Formula; Case; Method; Remark; Threshold defect concentration (10% decrease in lattice thermal conductivity κ_lat, 300 K) [cm^-3]; Threshold defect concentration (50% decrease in lattice thermal conductivity κ_lat, 300 K) [cm^-3]
corundum-type gallium oxide; W at the Ga position (W_Ga), direction-averaged, defect charge +3, carrier-phonon scattering not included; PBEsol (partly with r2SCAN force constants) + T-matrix and Boltzmann transport; "the same calculation in r2SCAN missed its lab check on dopants that give free carriers; the defect's scattering is probably a little low"; 2.7e+19; 4.9e+20